First-principles data

We ran DFT-r2SCAN on a Rh-on-C substitution (Rh<sub>C</sub>) in cubic hafnium(IV) carbide (space group Fm-3m) and found that its Bader charge of Rh is -1.51 e, its magnetic moment of Rh is 0 μB, its relaxation volume is 14.7 Å³ and its shortest Rh-Hf distance is 2.49 Å. We ran DFT-r2SCAN on Rh migration by the vacancy mechanism in NiSi (space group Pnma) (on Ni's site, paired with a vacancy of Ni, axes b < a < c) and found that its Bader charge of Rh (at the transition state) is -1.05 e, its magnetic moment of Rh (at the transition state) is 0 μB, its relaxation volume (at the transition state) is 1.5 Å³, its shortest Rh-Si distance (at the transition state) is 2.20 Å and its shortest Rh-Ni distance (at the transition state) is 2.63 Å.